First-principles data

Compound & Space group & System & Method & Result \\
\hline
MgBeZnTe3 & P3m1 & - & DFT-LDA & volume 26.6 Å3/atom \\
Cs2TaOBr3Cl2 & Fmm2 & - & DFT-LDA & E_f -2.17 eV atom⁻¹ \\
CaMg5Sb4 & P-3m1 & - & PET-MAD-S 1.6 (machine-learned potential) & volume 27.3 Å3/atom \\
In2Al4N3As3 & P3m1 & - & GGA-PBEsol & compression modulus 95 GPa \\
InGa5As3Sb3 & P3m1 & +1.6% biaxial strain in the (0001) plane & r2SCAN meta-GGA & E_strain 5.364 meV per atom; average in-plane stress (tensile positive) 1.945 GPa \\
RbLiCl2 & P4/nmm & +1.6% uniaxial strain along [001] & GGA-PBEsol & lowest zone-center optical phonon frequency (negative if imaginary) 38.49 cm^-1; one-third of the trace of the high-frequency dielectric tensor 2.603; zero-frequency electronic refractive index (directional average) 1.613; signed birefringence (nε − nω) -0.022 \\
GaAlBAs3 & P3m1 & +1.5% biaxial strain in the (0001) plane & GGA-PBEsol & E_strain 4.560 meV per atom; average in-plane stress (tensile positive) 2.448 GPa \\
BaAgSi3 & I4mm & - & optB88-vdW & average DOS within approximately ±0.2 eV of the Fermi level 0.247 states/eV per atom \\